(111)-oriented Si slab terminated with one H per top atom and then given 7.8 Cl-for-H substitutions per nm², recoil ejection of Cl from the surface, PKA: outermost Cl with 1 Cl–Si bond to the surface, direction: outward normal, cell: 1.15 nm², temperature: 0 K / DFT-r2SCAN (remark: Bader's method divides the host's own bonds unreliably) / mean Bader charge ⟨q_Si⟩ of its bonding partners before the recoil 0.62 e